Computed values

HSE06 on r2SCAN geometries run on a-InGaZnO4 at a low density of 5.53 g/cm³, Zn atom (neighbours O at 1.94, 2.15 and 2.26 Å; H at 1.62 Å; nearest metal Zn at 2.80 Å; 1.34 Å from the defect) at an O vacancy holding one H (charge 0; as H on metal; the missing O was bonded to 1 In and 2 Zn; nearest metals Zn at 1.3 Å, Zn at 2.1 Å, In at 2.1 Å, Ga at 3.1 Å and Zn at 3.7 Å) (remark: not checked against measurements; a learned potential made the glass; it may ionize in a larger cell; the isotropic part lacks core polarization; this form is never the stable one in HSE06) finished: isotropic ⁶⁷Zn hyperfine coupling constant = 76.7 MHz, smallest-magnitude principal component of the zinc-67 hyperfine interaction = 68.6 MHz, principal value of A(⁶⁷Zn) with the second-largest magnitude = 72.5 MHz, ⁶⁷Zn hyperfine tensor eigenvalue of greatest magnitude = 88.9 MHz
RPBE on rescaled rev-vdW-DF2 geometries run on substitutional Cu impurity at a lattice site 4.5 Å beneath the (111) surface of Pd (remark: the same calculation in rev-vdW-DF2 missed its lab check on pure metals) finished: substitutional formation energy E_form (Cu supplied by solid copper, Pd removed to solid palladium) = -0.28 eV
RPBE//rev-vdW-DF2 run on surface step HCOOH* + Cl* → HCOO* + HCl* on an Mo(110) slab carrying 5.3 preadsorbed Cl atoms per nm², lateral cell area: 1.12 nm² (remark: not checked against measurements; the layer rearranges into a higher form than its reference, and a lower one may exist; an adsorbed state may be short-lived) finished: reaction energy for separately adsorbed reactants and products = 0.34 eV
DFT-r2SCAN run on ordered Hf0.5Zr0.5O2 [Pc], Pt-for-Hf substitution, 0 charge state, polar o-phase, Hf and Zr ordered on alternate (001) planes (remark: such values missed their lab check, which had only other elements) finished: initial-state shift in Zr 3d core-electron binding energy (ΔCEBE) from its perfect-crystal value, for a single atom 3.2 Å from the defect center = 0.09 eV, initial-state Zr 3d core-level shift (CLS) in binding energy vs. pristine bulk, mean over 2 atoms 3.4 Å from the defect centre = 0.01 eV, initial-state shift in Hf 4f core-electron binding energy (ΔCEBE) from its perfect-crystal value, for a single atom 3.4 Å from the defect center = 0.10 eV, initial-state shift in Hf 4f core-electron binding energy (ΔCEBE) from its perfect-crystal value, for a single atom 3.6 Å from the defect center = 0.01 eV, initial-state shift in Zr 3d core-electron binding energy (ΔCEBE) from its perfect-crystal value, for a single atom 3.6 Å from the defect center = -0.05 eV, initial-state shift in Hf 4f core-electron binding energy (ΔCEBE) from its perfect-crystal value, for a single atom 3.8 Å from the defect center = -0.28 eV
RPBE + transition-state theory with r2SCAN vibrations run on Ni adatom on Si-terminated fluorite NiSi2(111), ideal surface with the energetically preferred termination (remark: the same calculation in r2SCAN missed its lab check on pure metals' adatoms; which defect holds an off-stoichiometry is unsure; a lower path may exist; this ideal face wouldn't be stable in equilibrium) finished: common logarithm of the surface mass-transport product δD (cm³/s) in stoichiometric material at 100 °C = -39.9, common logarithm of the surface mass-transport product δD (cm³/s) in stoichiometric material at 300 °C = -28.8, common logarithm of the surface mass-transport product δD (cm³/s) in stoichiometric material at 400 °C = -25.8
DFT-r2SCAN run on Ge [Fd-3m], in shear on (110) along [001], other stresses relaxed finished: E_strain at shear strain γ = 21% = 194.7 meV atom⁻¹, E_strain at shear strain γ = 24.5% = 257.5 meV atom⁻¹, E_strain at shear strain γ = 28% = 324.4 meV atom⁻¹, E_strain at shear strain γ = 31.5% = 391.1 meV atom⁻¹
ωB97X-D3(BJ) run on gaseous MoF2⁻, sextet, anion of: molybdenum difluoride (remark: a ground state's spin is unsure) finished: Hirshfeld charge on Mo = -0.02 e, charge on each fluorine atom by Hirshfeld partitioning = -0.49 e, Hirshfeld spin population on the Mo atom = 4.77, Hirshfeld atomic spin population of each F = 0.12
rev-vdW-DF2 run on surface step CuH* + H* → Cu* + H2* on the Cu(111) surface (remark: this method puts whole depositions too far uphill) finished: reaction energy for separately adsorbed reactants and products = 0.14 eV